Computed values

1. B substituting for Si at the Σ9 (221)[1-10] symmetric tilt grain boundary in diamond-cubic Si, charge state q = -1, one solute per 1.33 nm² of boundary: r2SCAN (remark: not checked against measurements; no finite-size charge correction) min E_seg vs. substitutional solute in bulk Si (E_seg < 0: segregation favored) -0.18 eV
2. bulk BAs (F-43m) in which Ge substitutes for 6.25% of the B (N_Ge = 2.3×10²¹ cm⁻³), neutral dopants in a periodic supercell, undoped r2SCAN lattice parameters, without SOC: r2SCAN (remark: not checked against measurements) Fermi velocity relative to that of the undoped band, corrected for supercell zone folding 1, spectral weight retained by the unfolded band at EF 88 %, fraction of the band's weight on germanium at the Fermi surface 9.5 %, replaced-atom character of the undoped band at the Fermi surface 2.8 %
3. CuCl(110) surface, ligand transfer Cl* + Ga(CH3)3 → CH3* + GaCl(CH3)2, which hands CH3 to a top Cu atom (originally bonded to 3 Cl), A = 1.60 nm² per surface cell: HSE06-D3(BJ)//r2SCAN+rVV10 (remark: not checked against measurements; the whole slab distorted, so it may not be the real surface) adsorption energy of the reactant in the initial state, negative when bound -0.68 eV, energy of reaction from isolated reactants to desorbed products, with the surface in its most stable structure found 0.21 eV
4. Cu replacing Al at the θ-CuAl₂(001)/WC-type TaN(0001) coincidence interface (Al-terminated CuAl₂, Ta-terminated TaN), antisite on the most compressed Al site, 1 antisite per 1.08 nm², 3:15 surface-cell match, 15° rotation, TaN strained 0.1% and -3.7%: r2SCAN (remark: not checked against measurements; an idealized interface, with no sites tried inside the TaN) solute segregation energy, referenced to a substitutional site in bulk CuAl₂ (negative values favour segregation) -0.51 eV
5. gas-phase dissociation VH(vinyl)3⁻ (rearranged) → VH(vinyl)2⁻ (rearranged) + C2H3: ωB97M-V//ωB97X-D3(BJ) (remark: not checked against measurements; unsure, as CCSD(T) disagrees) ΔE of dissociation at 0 K 3.05 eV
6. reaction Ru(chd)* → Ru(cyclo[CH2CHCHCHCHCH])* + H* on Ru(10-15) precovered with 13.3 O per nm², 1.35 nm² cell, chd: 1,3-cyclohexadiene: rev-vdW-DF2 (remark: the barrier may be too high, as the path starts above the reactants' lowest state; the search may have missed a lower arrangement of the layer; the barrier may be too low, as DFT didn't follow the whole path) d(C–H) at the transition state for the bond being cleaved 1.60 Å, magnitude of the imaginary frequency at the transition state in the rigid-slab approximation 517 cm⁻¹, net Bader charge of the adsorbate at the transition state 1.27 e, ΔE_ZPE‡ for the forward reaction -0.12 eV
7. bare diamond(100), with symmetric dimers (2×1), C atom (in CH3; bonded to 3 H, and to C of the surface) of reacted SiMe3Cl (split into C2H6ClSi (on C) and CH3 (on C)), θ = 0.99 nm⁻²: r2SCAN+rVV10 (remark: other products may be lower) bond length d(C-H) 1.09 Å, C–C_surf bond length 1.51 Å, vertical offset Δz from the highest non-H atom of the pre-adsorption surface 1.5 Å
8. clean TiN(100), one impact of a neutral 25 eV Kr atom, normal incidence, aimed 0.1 Å from the highest Ti atom, along a line passing 0.10 Å from Ti 0.2 Å below the top and 0.10 Å from N 2.2 Å below the top, slab at 0 K, depths measured down from the host's highest atom, negative above it: r2SCAN molecular dynamics (remark: one trajectory, not a mean) E_kin of the projectile at 77.2 fs 0.32 eV, E_kin of the projectile at 110.7 fs 3.33 eV, E_kin of the projectile at 131.1 fs 5.57 eV, E_kin of the projectile at 148 fs 5.91 eV, E_kin of the projectile at 185.3 fs 5.93 eV, E_kin of the projectile at 202.2 fs 5.91 eV